DFT results

Within G0W0 from r2SCAN, AlF$_3$·3H$_2$O (Pc, #7) is found to have a theoretical smallest direct gap from G0W0 with spin-orbit coupling of 11.40 eV and a theoretical difference between the direct and fundamental band gaps (G0W0+SOC) of 0.03 eV.
Within r2SCAN+rVV10, Mn4SnTe5 (C2221) is found to have a volume per atom of 26 Å³ per atom.
Within r2SCAN+rVV10, BeHCl (Cmc2$_1$, #36) is found to have a density ρ of 1.77 g/cm3, an E$_{compound}$ − E$_{competing}$ phases of 0 meV per atom and an atomisation energy per atom of 3.40 eV/atom.
Within r2SCAN+U, with Eu²⁺ and U = 5 eV, Eu$_2$IF$_3$ (P6$_3$/mmc, #194) is found to have a position of the lowest unoccupied 4f level (r2SCAN+U) of 12.2 eV and an energy position of the topmost occupied 4f state from r²SCAN+U of 1.4 eV.